Within rev-vdW-DF2, an adsorbed Ni 4-mer on clean rutile-type TiO2(110) (lowest-energy geometry found, no chemical reaction with the support) (remark: the same calculation in r2SCAN+rVV10 missed its lab check; depends on the slab's thickness) is found to have a −E_form per atom of the adsorbed cluster, relative to isolated adatoms (positive = stable) of 0.50 eV, an energy required to detach a single atom from the cluster onto the bare surface as an isolated adatom of 0.91 eV, a ΔE per atom relative to bulk metal of 1.63 eV and a fragmentation energy into adsorbed clusters of 2 and 2 atoms of 1.39 eV.

Within PBEsol, In_4/TiC(100) (clean surface) (lowest-energy geometry found, no chemical reaction with the support) (remark: the same calculation in r2SCAN+rVV10 missed its lab check) is found to have a −E_form per atom of the adsorbed cluster, relative to isolated adatoms (positive = stable) of 0.41 eV, an energy required to detach a single atom from the cluster onto the bare surface as an isolated adatom of 0.89 eV, an E_b/n relative to isolated gas-phase atoms (positive = bound) of 2.69 eV and a fragmentation energy into adsorbed clusters of 2 and 2 atoms of 1.32 eV.

Within PBEsol, Mg3 supported on trimethylsilylated α-cristobalite SiO2(101) with OSiMe3 and OH surface densities of 2.4 and 2.4 nm⁻², respectively (lowest-energy geometry found, no chemical reaction with the support) (remark: the same calculation in r2SCAN+rVV10 missed its lab check; an atom lies within the surface; may include a change of the surface itself; includes the cost of raising sunken adatoms to the surface) is found to have a −E_form per atom of the adsorbed cluster, relative to isolated adatoms (positive = stable) of 0.25 eV and an energy required to detach a single atom from the cluster onto the bare surface as an isolated adatom of 0.64 eV.

Pt_3 on clean Si(100)-p(2×2) with buckled dimers (energetically lowest form found, including reactive binding to the surface) was studied in PBEsol (remark: the same calculation in r2SCAN+rVV10 missed its lab check; an atom lies within the surface; it reacts with the surface, and a lower structure may well be missing), where its −E_form per atom of the adsorbed cluster, relative to isolated adatoms (positive = stable) equals 0.24 eV.

a 5-atom Al cluster on bare TaC(100) (lowest form found, unreacted with the surface) was studied in PBEsol (remark: the same calculation in r2SCAN+rVV10 missed its lab check; a larger cell may hold a lower, longer shape), where its −E_form per atom of the adsorbed cluster, relative to isolated adatoms (positive = stable) equals 0.32 eV, its energy required to detach a single atom from the cluster onto the bare surface as an isolated adatom equals 0.22 eV, its ΔE per atom relative to bulk metal equals 0.11 eV, its E_b/n relative to isolated gas-phase atoms (positive = bound) equals 3.70 eV and its fragmentation energy into adsorbed clusters of 3 and 2 atoms equals 0.23 eV.

Within rev-vdW-DF2, Al_6/InP(110) (clean surface) (lowest-energy geometry found, no chemical reaction with the support) (remark: the same calculation in r2SCAN+rVV10 missed its lab check; may include a change of the surface itself; the intact adatom is only metastable; rests on an intact structure that is metastable against reacting with the surface; the flat form isn't level) is found to have a −E_form per atom of the adsorbed cluster, relative to isolated adatoms (positive = stable) of 0.44 eV and an energy required to detach a single atom from the cluster onto the bare surface as an isolated adatom of 0.57 eV.

Within rev-vdW-DF2, Sn_2/1T-HfS2 (monolayer) (lowest-energy geometry found, no chemical reaction with the support) (remark: the same calculation in r2SCAN+rVV10 missed its lab check) is found to have a −E_form per atom of the adsorbed cluster, relative to isolated adatoms (positive = stable) of -0.09 eV and an energy required to detach a single atom from the cluster onto the bare surface as an isolated adatom of -0.18 eV.

Within r2SCAN+rVV10, a 4-atom Re cluster on θ-TaN(0001) terminated by one monolayer of NH in the next N positions (lowest-energy geometry found, no chemical reaction with the support) (remark: this method missed its lab check; a lower flat form between the capping groups may have been missed; rests on an intact structure that is metastable against reacting with the surface; the program warned about an electronic state; the slab's magnetism may be an artefact; a cluster changed between flat and heaped in this method; an idealized termination) is found to have a −E_form per atom of the adsorbed cluster, relative to isolated adatoms (positive = stable) of 1.16 eV, an energy required to detach a single atom from the cluster onto the bare surface as an isolated adatom of 0.66 eV, a ΔE per atom relative to bulk metal of 3.55 eV, an E_b/n relative to isolated gas-phase atoms (positive = bound) of 4.41 eV and a fragmentation energy into adsorbed clusters of 2 and 2 atoms of 2.10 eV.

Within RPBE, cluster of 2 Ti atoms on Ag(111) (lowest-energy geometry found, no chemical reaction with the support) (remark: the same calculation in r2SCAN+rVV10 missed its lab check) is found to have a −E_form per atom of the adsorbed cluster, relative to isolated adatoms (positive = stable) of 0.62 eV, an energy required to detach a single atom from the cluster onto the bare surface as an isolated adatom of 1.24 eV, a ΔE per atom relative to bulk metal of 2.04 eV and an E_b/n relative to isolated gas-phase atoms (positive = bound) of 2.77 eV.

a 2-atom Nb cluster on TiN(111), with a full layer of F in the places of the next N (lowest form found, including any reaction with the surface) was studied in PBEsol (remark: the same calculation in r2SCAN+rVV10 missed its lab check; it reacts with the surface, and a lower structure may well be missing; an idealized termination), where its −E_form per atom of the adsorbed cluster, relative to isolated adatoms (positive = stable) equals 1.45 eV and its ΔE per atom relative to bulk metal equals 3.00 eV.

Within PBEsol, a 3-atom Co cluster on β-Si3N4(0001) with 6.0 Si-H and 6.0 NH per nm² (lowest form found, including any reaction with the surface) (remark: the same calculation in r2SCAN+rVV10 missed its lab check; it reacts with the surface, and a lower structure may well be missing) is found to have a −E_form per atom of the adsorbed cluster, relative to isolated adatoms (positive = stable) of 1.41 eV, a ΔE per atom relative to bulk metal of 1.77 eV and an E_b/n relative to isolated gas-phase atoms (positive = bound) of 4.05 eV.

Within HSE06+D3(BJ)//r2SCAN+rVV10, a cluster of 4 Pt atoms on a MoSe2 monolayer (lowest-energy geometry found, no chemical reaction with the support) (remark: the same calculation in r2SCAN+rVV10 missed its lab check) is found to have a −E_form per atom of the adsorbed cluster, relative to isolated adatoms (positive = stable) of 0.67 eV, an E_b/n relative to isolated gas-phase atoms (positive = bound) of 3.62 eV and a fragmentation energy into adsorbed clusters of 2 and 2 atoms of 2.51 eV.